First-principles data

r²SCAN + T-matrix and Boltzmann transport predicts that F_P in c-boron monophosphide (q = -1, spin 1/2, with off-center relaxation of F, defects at 1×10²⁶ m⁻³, phonon-electron scattering omitted) (remark: this method missed its lab check on dopants that give free carriers; leaves out scattering by the defect's spin or reorientation) has a mean phonon-defect scattering rate (1.5 THz) of 0.20 ns⁻¹, a mean phonon-defect scattering rate (2 THz) of 0.65 ns⁻¹, a mean phonon-defect scattering rate (3 THz) of 3.9 ns⁻¹, a mean phonon-defect scattering rate (4 THz) of 26 ns⁻¹, a mean phonon-defect scattering rate (6 THz) of 110 ns⁻¹ and a mean phonon-defect scattering rate (8 THz) of 140 ns⁻¹.
HSE06 (partly with r²SCAN force constants) + T-matrix and Boltzmann transport gives Ga_C in 4H-carborundum (polytype 4H, hexagonal C lattice position, uncharged, 1 unpaired e⁻, defects at 1E20/cm³) (remark: the same calculation in r2SCAN missed its lab check; leaves out scattering by the defect's spin or reorientation; rough, as its electronic state depends on the k-points) a mean phonon-defect scattering rate (2 THz) of 4.8 ns⁻¹, a mean phonon-defect scattering rate (3 THz) of 80 ns⁻¹, a mean phonon-defect scattering rate (4 THz) of 340 ns⁻¹, a mean phonon-defect scattering rate (6 THz) of 240 ns⁻¹, a mean phonon-defect scattering rate (8 THz) of 190 ns⁻¹ and a mean phonon-defect scattering rate (12 THz) of 140 ns⁻¹.
r²SCAN + T-matrix and Boltzmann transport gives Bi_As in cubic indium(III) arsenide (F-43m) (neutral charge state, defect density 1×10²⁰ cm⁻³) (remark: this method missed its lab check; the host's gap nearly or wholly closes in this functional) a mean phonon-defect scattering rate (0.5 THz) of 0.13 ns⁻¹, a mean phonon-defect scattering rate (1 THz) of 25 ns⁻¹, a mean phonon-defect scattering rate (1.5 THz) of 41 ns⁻¹ and a mean phonon-defect scattering rate (2 THz) of 32 ns⁻¹.
HSE06 (partly with r²SCAN force constants) + T-matrix and Boltzmann transport predicts that S_O in ZnInGaO4 (IGZO) (R3m) (ordered cell, site: O, coordination: 1 Ga + 3 Zn, charge: 0, defect conc.: 1E+20 cm-3) (remark: the same calculation in r2SCAN missed its lab check; the real, disordered material conducts heat much less well) has a mean phonon-defect scattering rate (0.5 THz) of 0.0042 ns⁻¹ and a mean phonon-defect scattering rate (1.5 THz) of 0.85 ns⁻¹.
r²SCAN + T-matrix and Boltzmann transport gives N_O in wurtzite zinc(II) oxide (charge state +1, 2 unpaired electrons, free-carrier scattering neglected, defect concentration 1 × 10²⁰ cm⁻³) (remark: this method missed its lab check on dopants that give free carriers; the defect's scattering is probably a little low; leaves out scattering by the defect's spin or reorientation; sensitive to a small gap between the defect's levels) a mean phonon-defect scattering rate (1.5 THz) of 10 ns⁻¹, a mean phonon-defect scattering rate (2 THz) of 40 ns⁻¹, a mean phonon-defect scattering rate (3 THz) of 39 ns⁻¹ and a mean phonon-defect scattering rate (4 THz) of 29 ns⁻¹.
r²SCAN + T-matrix and Boltzmann transport predicts that Si_O in bixbyite indium sesquioxide (charge state +4, off-site Si (interstitial–vacancy-like), free-carrier scattering neglected, defect concentration 1×10²⁰ cm⁻³) (remark: this method missed its lab check on dopants that give free carriers; the defect's scattering is probably a little low) has a mean phonon-defect scattering rate (0.5 THz) of 1.4 ns⁻¹, a mean phonon-defect scattering rate (1 THz) of 35 ns⁻¹, a mean phonon-defect scattering rate (1.5 THz) of 300 ns⁻¹, a mean phonon-defect scattering rate (2 THz) of 270 ns⁻¹, a mean phonon-defect scattering rate (3 THz) of 210 ns⁻¹ and a mean phonon-defect scattering rate (4 THz) of 180 ns⁻¹.
HSE06 (partly with r²SCAN force constants) + T-matrix and Boltzmann transport predicts that C on O's site in monoclinic ZrO2 (P21/c) (threefold O site, charge -2, no free-carrier scattering, 1e20 defects/cm³) (remark: the same calculation in r2SCAN missed its lab check on dopants that give free carriers; the defect's scattering is probably a little low; the host's anharmonic force constants fit less well than usual) has a mean phonon-defect scattering rate (1.5 THz) of 3.7 ns⁻¹, a mean phonon-defect scattering rate (2 THz) of 14 ns⁻¹, a mean phonon-defect scattering rate (3 THz) of 87 ns⁻¹, a mean phonon-defect scattering rate (4 THz) of 87 ns⁻¹, a mean phonon-defect scattering rate (6 THz) of 63 ns⁻¹ and a mean phonon-defect scattering rate (8 THz) of 84 ns⁻¹.
HSE06 (partly with r²SCAN force constants) + T-matrix and Boltzmann transport gives Mn_Si in diamond cubic elemental silicon (charge state +1, 2 unpaired electrons, free-carrier scattering neglected, defect concentration 1 × 10²⁰ cm⁻³) (remark: the same calculation in r2SCAN missed its lab check on dopants that give free carriers; leaves out scattering by the defect's spin or reorientation; from a small supercell, whose images affect the defect strongly) a mean phonon-defect scattering rate (1 THz) of 0.29 ns⁻¹, a mean phonon-defect scattering rate (1.5 THz) of 1.9 ns⁻¹, a mean phonon-defect scattering rate (2 THz) of 13 ns⁻¹, a mean phonon-defect scattering rate (3 THz) of 120 ns⁻¹, a mean phonon-defect scattering rate (4 THz) of 120 ns⁻¹ and a mean phonon-defect scattering rate (6 THz) of 120 ns⁻¹.
r²SCAN + T-matrix and Boltzmann transport gives Pt_i in cubic indium(III) phosphide (F-43m) (neutral charge state, defect density 1×10²⁰ cm⁻³) (remark: this method missed its lab check; rough, as an atom is too loosely held to be harmonic) a mean phonon-defect scattering rate (0.5 THz) of 13 ns⁻¹, a mean phonon-defect scattering rate (1 THz) of 37 ns⁻¹, a mean phonon-defect scattering rate (1.5 THz) of 100 ns⁻¹, a mean phonon-defect scattering rate (2 THz) of 79 ns⁻¹ and a mean phonon-defect scattering rate (3 THz) of 74 ns⁻¹.
r²SCAN + T-matrix and Boltzmann transport predicts that Cu on B's site in BN (F-43m) (charge -1, 1 unpaired electron, no free-carrier scattering, 1e20 defects/cm³) (remark: this method missed its lab check on dopants that give free carriers; the defect's scattering is probably a little low; leaves out scattering by the defect's spin or reorientation; rough, as its electronic state depends on the k-points; the force constants are rough) has a mean phonon-defect scattering rate (3 THz) of 1.3 ns⁻¹, a mean phonon-defect scattering rate (4 THz) of 12 ns⁻¹, a mean phonon-defect scattering rate (6 THz) of 97 ns⁻¹, a mean phonon-defect scattering rate (8 THz) of 280 ns⁻¹, a mean phonon-defect scattering rate (12 THz) of 160 ns⁻¹ and a mean phonon-defect scattering rate (16 THz) of 150 ns⁻¹.
HSE06 (partly with r²SCAN force constants) + T-matrix and Boltzmann transport predicts that Te_C in C (carbon) (Fd-3m) (defect charge +1, spin moment 1 μB, 1×10²⁰ defects per cm³, phonon-electron scattering not included) (remark: the same calculation in r2SCAN missed its lab check on dopants that give free carriers; leaves out scattering by the defect's spin or reorientation; from a small supercell, whose images affect the defect strongly) has a mean phonon-defect scattering rate (4 THz) of 580 ns⁻¹, a mean phonon-defect scattering rate (6 THz) of 500 ns⁻¹, a mean phonon-defect scattering rate (8 THz) of 180 ns⁻¹, a mean phonon-defect scattering rate (12 THz) of 130 ns⁻¹, a mean phonon-defect scattering rate (16 THz) of 170 ns⁻¹ and a mean phonon-defect scattering rate (24 THz) of 140 ns⁻¹.
HSE06 (partly with r²SCAN force constants) + T-matrix and Boltzmann transport predicts that Ge on Zn's site in ZnTe (F-43m) (neutral, 1e20 defects/cm³) (remark: the same calculation in r2SCAN missed its lab check; from a small supercell, whose images affect the defect strongly) has a mean phonon-defect scattering rate (0.5 THz) of 1.7 ns⁻¹, a mean phonon-defect scattering rate (1 THz) of 210 ns⁻¹, a mean phonon-defect scattering rate (1.5 THz) of 61 ns⁻¹ and a mean phonon-defect scattering rate (2 THz) of 36 ns⁻¹.
PBEsol (partly with r²SCAN force constants) + T-matrix and Boltzmann transport predicts that Au on Hf's site in monoclinic HfO2 (P21/c) (charge -3, Au relaxed off the site, like an interstitial beside a vacancy, no free-carrier scattering, 1e20 defects/cm³) (remark: the same calculation in r2SCAN missed its lab check on dopants that give free carriers; the defect's scattering is probably a little low; the host's anharmonic force constants fit less well than usual) has a mean phonon-defect scattering rate (1.5 THz) of 180 ns⁻¹, a mean phonon-defect scattering rate (2 THz) of 130 ns⁻¹, a mean phonon-defect scattering rate (3 THz) of 120 ns⁻¹, a mean phonon-defect scattering rate (4 THz) of 110 ns⁻¹, a mean phonon-defect scattering rate (6 THz) of 140 ns⁻¹ and a mean phonon-defect scattering rate (8 THz) of 160 ns⁻¹.
r²SCAN + T-matrix and Boltzmann transport gives Au_Ga in beta-gallia (octahedral Ga site, neutral charge state, defect concentration 1 × 10²⁰ cm⁻³) (remark: this method missed its lab check) a mean phonon-defect scattering rate (1.5 THz) of 3.7 ns⁻¹, a mean phonon-defect scattering rate (2 THz) of 18 ns⁻¹, a mean phonon-defect scattering rate (3 THz) of 100 ns⁻¹, a mean phonon-defect scattering rate (4 THz) of 82 ns⁻¹ and a mean phonon-defect scattering rate (6 THz) of 78 ns⁻¹.